Calculated properties

Within r2SCAN with semicore states, an O atom (bonded to 3 In and 1 Ga at 1.97 to 2.31 Å) in amorphous InGaZnO4 with a low mass density of 4.75 g cm⁻³ (defect-free, melt-quenched sample 7) (remark: such values missed their lab check; a learned potential made the glass) is found to have a quadrupole coupling C_Q of ¹⁷O of 2.13 MHz.